DFT results

CH3C(C)CH(a) → CH3C(C)C(a) + H(a) on the Ru(0001) facet / rev-vdW-DF2 / length of the breaking C-H bond in the transition state: 1.66 Å / magnitude of the imaginary frequency at the transition state in the rigid-slab approximation: 839 cm-1 / q_Bader(ads) at the TS: -0.92 e / ZPVE correction to the forward barrier height: -0.15 eV
reduced-density amorphous InGaZnO4 (ρ = 5.53 g cm⁻³), Ga atom (bonded to 4 O at 1.84 to 1.90 Å), defect-free quenched configuration #3 / r2SCAN with semicore states (remark: such values missed their lab check; a learned potential made the glass) / quadrupole interaction constant C_Q of the ⁷¹Ga nucleus: -17.5 MHz
amorphous SiO2 surface with OH at an areal density of 4.1 nm⁻², Si atom (in a molecule with no bond to the surface; bonded to 2 H and 2 N) of intact adsorbed SiH2(NHtBu)2, coverage 0.69 × 10¹⁴ cm⁻² / r2SCAN on r2SCAN+rVV10 geometries (remark: one small patch, and a learned potential made the glass; the surface is metastable, as it has a lower form) / ground-state Bader charge of Si: 2.87 e / net Bader charge of the core-ionized silicon atom, core-hole charge included: 2.42 e / Bader electrons gained by the adsorbate upon core-hole creation (overestimates the charge transfer): 0.08
diamond cubic Si (Fd-3m), N on Si's site next to Sn on Si's site, charge 0, spin 1/2, about C3v symmetry / PBEsol on HSE06 geometries / sum of N atomic spin populations: 0.10 electrons / sum of Si atomic spin populations: 0.63 electrons / sum of Sn atomic spin populations: 0.27 electrons